crystal	case	method	remark	change in electronic energy from doublet to quartet [eV]
gaseous RuO(OH)2⁻	doublet, anion of: dihydroxooxoruthenium	ωB97M-V//ωB97X-D3(BJ)	-	0.58
gaseous OsOCl	name: chlorooxoosmium	PBE0-D3(BJ)//ωB97X-D3(BJ)	-	0.27
gaseous Ru(iPrCp)	name: (isopropylcyclopentadienyl)ruthenium	r²SCAN-D4//ωB97X-D3(BJ)	-	0.33
gaseous Mo(CO)2(N2)⁻	doublet, anion of: dicarbonyl(dinitrogen)molybdenum	ωB97M-V//ωB97X-D3(BJ)	-	0.31
gaseous Ru(CO)(PH3)⁺	doublet, cation of: carbonyl(phosphine)ruthenium	B2GP-PLYP-D3(BJ)//ωB97X-D3(BJ)	-	0.39
gaseous RhBr4	name: rhodium tetrabromide	PBE0-D3(BJ)//ωB97X-D3(BJ)	-	0.52
gaseous Rh(NMe2)3⁺	doublet, cation of: tris(dimethylamido)rhodium	r²SCAN-D4//ωB97X-D3(BJ)	a structure keeps a stray imaginary mode	0.74
gaseous Mo(MeCp)(CO)2	name: dicarbonyl(methylcyclopentadienyl)molybdenum	ωB97M-V//ωB97X-D3(BJ)	-	0.18
gaseous Ni(OH)(acac)⁺	doublet, cation of: (acetylacetonato)(hydroxo)nickel	B2GP-PLYP-D3(BJ)//ωB97X-D3(BJ)	a ground state's spin is unsure	0.03
gaseous MoOCl(NMe2)⁻	doublet, anion of: chloro(dimethylamido)oxomolybdenum	ωB97M-V//ωB97X-D3(BJ)	-	0.25
gaseous MnI(CO)3⁻	doublet, anion of: tricarbonyliodomanganese	r²SCAN-D4//ωB97X-D3(BJ)	-	0.54
gaseous Zr(NEtMe)	name: (ethylmethylamido)zirconium	r²SCAN-D4//ωB97X-D3(BJ)	a ground state's spin is unsure	-0.09
gaseous Mo(cod)(CO)⁻	doublet, anion of: carbonyl(1,5-cyclooctadiene)molybdenum	r²SCAN-D4//ωB97X-D3(BJ)	-	0.39
gaseous TaOCl⁻	doublet, anion of: chlorooxotantalum	r²SCAN-D4//ωB97X-D3(BJ)	-	0.23
gaseous WF3Cl⁻	doublet, anion of: chlorotrifluorotungsten	B2GP-PLYP-D3(BJ)//ωB97X-D3(BJ)	-	0.17
gaseous W(OMe)4⁻	doublet, anion of: tetramethoxotungsten	B2GP-PLYP-D3(BJ)//ωB97X-D3(BJ)	-	0.50
gaseous ZrI2⁻	doublet, anion of: zirconium diiodide	PBE0-D3(BJ)//ωB97X-D3(BJ)	a ground state's spin is unsure	-0.10
gaseous Nb(OMe)3⁻	doublet, anion of: trimethoxoniobium	B2GP-PLYP-D3(BJ)//ωB97X-D3(BJ)	spin-contaminated	0.13
gaseous IrCl3⁻	doublet, anion of: iridium trichloride	B2GP-PLYP-D3(BJ)//ωB97X-D3(BJ)	a ground state's spin is unsure	0.18
gaseous MoOCl(NH2)⁻	doublet, anion of: amidochlorooxomolybdenum	ωB97M-V//ωB97X-D3(BJ)	-	0.30
gaseous W(CO)(N2)⁻	doublet, anion of: carbonyl(dinitrogen)tungsten	B2GP-PLYP-D3(BJ)//ωB97X-D3(BJ)	-	0.72
gaseous Fe(CO)3(OH2)⁻	doublet, in loosely held pieces, anion of: aquatricarbonyliron	PBE0-D3(BJ)//ωB97X-D3(BJ)	a ground state's spin is unsure	0.32
gaseous RuMeF3⁺	doublet, rearranged, cation of: trifluoro(methyl)ruthenium	PBE0-D3(BJ)//ωB97X-D3(BJ)	a ground state's spin is unsure; lacks the spin-orbit correction	-0.02
gaseous Ni(NH2)2⁺	doublet, cation of: diamidonickel	PBE0-D3(BJ)//ωB97X-D3(BJ)	a ground state's spin is unsure	0.03
gaseous W(CO)2(N2)⁻	doublet, anion of: dicarbonyl(dinitrogen)tungsten	r²SCAN-D4//ωB97X-D3(BJ)	-	0.55
gaseous Mo(PhEt)(CO)2⁺	doublet, cation of: dicarbonyl(ethylbenzene)molybdenum	ωB97M-V//ωB97X-D3(BJ)	-	0.32
gaseous Cr(CO)4⁻	doublet, anion of: tetracarbonylchromium	B2GP-PLYP-D3(BJ)//ωB97X-D3(BJ)	spin-contaminated	1.35
gaseous NiCl2⁺	doublet, cation of: nickel dichloride	B2GP-PLYP-D3(BJ)//ωB97X-D3(BJ)	a ground state's spin is unsure	0.11
gaseous WF3(NH2)⁻	doublet, anion of: amidotrifluorotungsten	B2GP-PLYP-D3(BJ)//ωB97X-D3(BJ)	-	0.25
gaseous RuCl3(OH)⁺	doublet, cation of: trichloro(hydroxo)ruthenium	ωB97M-V//ωB97X-D3(BJ)	-	0.41
gaseous Rh(O)H⁻	doublet, anion of: hydridooxorhodium	PBE0-D3(BJ)//ωB97X-D3(BJ)	a ground state's spin is unsure	0.13
gaseous TiCl(OEt)⁻	doublet, anion of: chloro(ethoxo)titanium	r²SCAN-D4//ωB97X-D3(BJ)	-	0.13